Calculated properties

| formula | space group | case | observed | method | remark | result |
|---|---|---|---|---|---|---|
| (100) face of β-ZrF₄ | - | reaction Zr(NH2)* + F* + NH3(g) → Zr(NH2)2* + HF(g) at a top Zr atom (originally bonded to 6 F), 1.54 nm² surface cell | - | HSE06-D3(BJ)//r2SCAN+rVV10 | not checked against measurements; a state may be metastable | ΔE of ligand uptake 0.82 eV |
| an isolated pair of neutral Y and Os atoms | - | lowest electronic state found, relative to the separate atoms | - | scalar-relativistic LDA | not checked against measurements | interatomic potential energy U(r) at r = 0.8 Å 610.9 eV; interatomic potential energy U(r) at r = 0.9 Å 365.5 eV; interatomic potential energy U(r) at r = 1 Å 219.4 eV |
| amorphous phase of In-Ga-Zn-O with 1:1:2 cation stoichiometry | - | O atom (bonded to 1 In, 1 Ga and 2 Zn; 3.51 Å from the defect) at interstitial H (charge +1; as a hydroxyl; nearest metals Zn at 2.4 Å, Zn at 2.6 Å, Zn at 2.9 Å, In at 2.9 Å and In at 3.4 Å) | - | HSE06 on r2SCAN geometries | such values missed their lab check; a learned potential made the glass | ¹⁷O quadrupole coupling C_Q (eQV_zz/h) 2.86 MHz |
| (001) silicon with a nitrided SiO₂ dielectric | - | N dangling bond (backed by two Si) (charge -1; 1.8 Å into the amorphous SiO2 from the interface; nearest its centre are N at 0.0 Å, Si at 1.6 Å and Si at 1.6 Å) in a stack | - | PBEsol on HSE06 geometries | atoms' shifts narrowly missed their lab check; one small model of the interface | defect-induced N 1s core-level binding-energy shift without final-state effects, for an individual atom 0.0 Å from the defect centre -2.58 eV; defect-induced initial-state Si 2p binding-energy shift averaged over 2 atoms 1.6 Å from the defect center -1.46 eV; initial-state O 1s BE shift due to the defect for the atom with the lower of 2 distinct values 2.7 Å from its center -1.00 eV; defect-induced O 1s core-level binding energy shift (initial-state approximation, single atom at 2.7 Å from the defect centre, higher-valued of 2 groups there) -0.89 eV; initial-state O 1s BE shift due to the defect for the atom with the lower of 2 distinct values 2.8 Å from its center -0.97 eV; initial-state ΔBE(O 1s) due to the defect (avg. of 3 atoms, higher ΔBE of 2 site types 2.8 Å from defect center) -0.88 eV |
| CH₂C(CH)N* → CHC(CH)N* + H* on Mo(111) | - | - | - | optB88-vdW//rev-vdW-DF2 | the same calculation in rev-vdW-DF2 missed its lab check | forward activation barrier from the adsorbed reactant 0.94 eV |
| 180° wall with an (110) wall plane in the polar o-phase (Pca2_1) of ZrO₂ | - | with the tetragonal pattern reversed and the polar layers in register | - | r2SCAN+rVV10 | not checked against measurements | domain wall energy density 156.3 mJ/m²; energy barrier for collective wall migration by one step (O remains in its cation tetrahedron) 535.5 mJ/m²; zero-barrier field for whole-wall motion (T = 0 K, oxygen remaining in its tetrahedral cation cage) 33 MV/cm; ΔP across the wall (O staying in its cation tetrahedron) 107.4 μC/cm2; expansion perpendicular to the domain wall -7 pm |
| amorphous InGaZnO4 of low density (5.53 g/cm³) | - | O atom (bonded to 1 In and 2 Zn; 3.83 Å from the defect) at interstitial H (charge +1; as a hydroxyl; nearest metals Zn at 2.4 Å, Ga at 2.6 Å, Ga at 2.6 Å, In at 3.1 Å and Zn at 3.2 Å) | - | HSE06 on r2SCAN geometries | such values missed their lab check; a learned potential made the glass | ¹⁷O quadrupole coupling C_Q (eQV_zz/h) 4.44 MHz |
| the gas-phase reaction Mo(OEt)6 + NH3 → Mo(NH2)(OEt)5 + EtOH | - | - | - | transition-state theory on r2SCAN-D4//PBE0-D3(BJ) | not checked against measurements; the barrier from the reactants' complex may be much higher | log10 of the pseudo-first-order rate constant in s⁻¹ at 100 Pa of co-reactant and 200 °C -8.7; log10 of the pseudo-first-order rate constant in s⁻¹ at 100 Pa of co-reactant and 300 °C -6.9; log10 of the pseudo-first-order rate constant in s⁻¹ at 100 Pa of co-reactant and 400 °C -5.6 |
| amorphous phase of In-Ga-Zn-O with 1:4:1 cation stoichiometry | - | O atom (neighbours Ga at 1.86 Å (which has 4 O), Ga at 2.02 Å (6 O), Ga at 2.13 Å (5 O), Ga at 2.20 Å (4 O); 2.82 Å from the defect) at an O vacancy holding two H (charge 0; as two H on metals; the missing O was bonded to 1 In and 2 Ga; nearest metals Ga at 2.1 Å, Ga at 2.4 Å, In at 2.5 Å, Ga at 2.9 Å and Ga at 3.3 Å) | - | HSE06 on r2SCAN geometries | such values missed their lab check; a learned potential made the glass; the sign means little, as η is near 1 | ¹⁷O quadrupole coupling C_Q (eQV_zz/h) -3.54 MHz; EFG tensor asymmetry 0.98 |
| monoclinic HfO₂ | No. 14 | N–F complex (Nᵢ–F_O), charge 0, at a 3-fold site of O, C1 symmetry, local vibrational mode: the only one, mainly a stretch of O-N | - | HSE06 at r2SCAN's lattice | its lab check passed, but had no case like this | harm. freq. 940 cm^-1 |
| amorphous In-Ga-Zn oxide (In:Ga:Zn = 5:1:6) | - | O atom (bonded to 3 In and 1 Zn at 2.09 to 2.28 Å), defect-free, quenched sample 3 | - | HSE06 on r2SCAN geometries | such values missed their lab check; a learned potential made the glass | ¹⁷O quadrupole coupling C_Q (eQV_zz/h) -1.18 MHz |
| gas-phase reaction AsH2(nPr) → AsH2 + nPr | - | - | - | a collision-limit estimate on ωB97M-V//PBE0-D3(BJ) | not checked against measurements | log10 of an upper bound on the high-pressure rate constant in s⁻¹ at 200 °C -8.7; log10 of an upper bound on the high-pressure rate constant in s⁻¹ at 300 °C -3.9; log10 of an upper bound on the high-pressure rate constant in s⁻¹ at 400 °C -0.5 |
| polar orthorhombic (Pca21) ZrO2 with Mg on 3.12% of the cation sites and compensating vacancies on 1.56% of the O sites | - | clamped to the polar phase's (111) plane at +2% biaxial strain, in its own lowest orientation, one quasi-random Zr31MgO63 cell | - | LDA | not checked against measurements | relative energy (polar Pca2_1 film = 0) 0.0 meV per formula unit |
| β-Si₃N₄ | - | C–C complex (C_Si–C_Si), charge +1, spin 1/2, about Cs symmetry, nucleus: C with 3 N at 1.36 to 1.40 Å, part of the defect, 2.67 Å from the atom with the most spin | - | HSE06 | - | ¹³C Fermi contact term a 0.20 MHz; dipolar part of the ¹³C hyperfine interaction, (A∥ − A_iso)/2 0.80 MHz; atomic spin population (Voronoi partitioning) -0.001 electrons |
| SiH₂F₂* → SiHF₂* + H* on Ru(0001) | - | - | - | harmonic transition-state theory on rev-vdW-DF2 | this method missed its lab check on barriers; it probably has a faster way to split; no saddle was found on the path; a reactant or product has no intact minimum | log10 of the reverse rate constant in s⁻¹ at 300 °C, per site at unit coverages -6.5 |
| clean AlN(10-10) | - | reaction AlCl3(g) → AlCl2* + Cl* (dissociative adsorption; AlCl2 goes to the N atom and Cl to the Al atom) at two bonded surface atoms (bare Al and bare N), 1.23 nm² cell | - | transition-state theory on RPBE//r2SCAN+rVV10 | r2SCAN+rVV10 missed its lab check on barriers | log10 of the rate constant in s⁻¹ from the adsorbed state at 1100 °C 12.2; log10 of the rate constant in s⁻¹ from the adsorbed state at 1350 °C 12.2; log10 of the rate constant in s⁻¹ from the adsorbed state at 1600 °C 12.3 |
| clean W(110) | - | HfI4 adsorbed on a full inhibitor layer of 3-hexyne (bound by hexyne → C6H9* + ½ H2; 3.4 per nm²), less one molecule per cell,, 1.48 nm² supercell, gas pressure 10 Pa | - | transition-state theory on optB88-vdW//r2SCAN+rVV10 | not checked against measurements; with estimated vibrations | log10(equilibrium coverage) of the molecularly adsorbed species at 250 °C, as a fraction of sites and with reactions neglected -6.3 |
| initially bare amorphous Al2O3, after adsorbing 14.4 HCl per nm² | - | removal of one surface atom as H2O(g), 1.11 nm² cell | - | HSE06//r2SCAN+rVV10 | not checked against measurements; a rebuilt layer, which a real surface needn't reach; an upper bound; one patch of a glass that a learned potential made | E_removal (easiest site found, any ligands from the surface) 1.01 eV |
| amorphous In-Ga-Zn oxide (In:Ga:Zn = 2:1:1) | - | In atom (neighbours O at 2.10, 2.11, 2.12, 2.18 and 2.19 Å; nearest metal In at 3.07 Å; 4.87 Å from the defect) at an O vacancy (charge +1; the missing O was bonded to 2 In and 2 Zn; nearest metals In at 2.1 Å, Zn at 2.2 Å, In at 2.3 Å, Zn at 2.5 Å and Zn at 3.5 Å) | - | LAK on r2SCAN geometries | a learned potential made the glass; it may ionize in a larger cell; this form is never the stable one in HSE06 | N_s↑ − N_s↓ in the atom's PAW sphere 0.002 electrons; n_p↑ − n_p↓ within the atomic PAW sphere 0.001 electrons; d component of the site-projected spin magnetisation (PAW sphere) 0.000 electrons |
| clean Ir(111) | - | Al atom (in C3H9AlN; bonded to N, and to 3 Ir of the surface) of reacted AlH3(NMe3) (split into C3H9AlN (on Ir) and 3 × H (on Ir)), θ = 0.98 nm⁻² | - | PBEsol ΔSCF on r2SCAN+rVV10 geometries | its lab check passed, but had no case like this; its calibration, in a metal, may not carry over; other products may be lower | Fermi-referenced Al 2p3/2 XPS binding energy calibrated to a single measured peak 73.52 eV |
| substitutional chlorine impurity (Cl_O) in an amorphous oxide of In and Ga in the atomic ratio 2:1 | - | O site initially coordinated by four In (2.08, 2.14, 2.15, 2.40 Å), Fermi level at the CBM, chemical potentials from ½Cl₂ and ½O₂ | - | HSE06 (relaxed in HSE06) | a learned potential made the glass; not checked against measurements; one site in one model; includes a lasting rearrangement of the glass | E_form, charge state -1 3.78 eV |
| clean Cu(100) | - | ordered monolayer of the carboxylic acid C19H38O2 (R-COOH → RCOO* + ½ H2, R = octadecyl), 5.26 × 10¹⁴ molecules/cm², 2 per cell | - | rev-vdW-DF2 | not checked against measurements | monolayer formation energy per molecule from the uncoated substrate and the vapor (negative values favorable) -2.41 eV; reaction energy per unit area relative to the uncoated surface and gas-phase molecules (negative = favorable) -12.7 eV/nm²; work function of the unfunctionalized surface 4.83 eV |
| lone Pd adatom at an A-type step edge on the Pd(111) surface | - | - | - | transition-state theory on RPBE with PBEsol's prefactor | the same calculation in r2SCAN+rVV10 missed its lab check on barriers; the slab's magnetism may be an artefact | edge-diffusion jump rate per path along the base of the step at 25 °C 590000 s⁻¹; edge-diffusion jump rate per path along the base of the step at 100 °C 1.3e+07 s⁻¹; edge-diffusion jump rate per path along the base of the step at 250 °C 4.8e+08 s⁻¹; edge-diffusion jump rate per path along the base of the step at 400 °C 3.5e+09 s⁻¹ |
| cubic Al | No. 225 | (557)-oriented surface, vicinal to (111), no surface reconstruction | Al (Fm-3m): mean surface energy 0.98 J/m² (crystal-vapor) | LDA on rescaled PBEsol geometries | not checked against measurements | surface energy γ 1.07 J/m2 |